Computed values

Crystal & Symmetry & System & Functional & Remark & Principal ¹⁷⁷Hf hyperfine value (smallest in size) [MHz] & Principal ¹⁷⁷Hf hyperfine value (middle in size) [MHz] & Principal ¹⁷⁷Hf hyperfine value (largest in size) [MHz] \\
\hline
monoclinic HfO₂ & P2₁/c & manganese substituting for hafnium, charge +2, spin 5/2, about C1 symmetry, nucleus: Hf with 7 O at 2.02 to 2.29 Å, 3.89 Å from the atom with the most spin & HSE & hardly checked against measurements for such a metal; the isotropic part lacks core polarization & -5.04 & -5.40 & -5.73 \\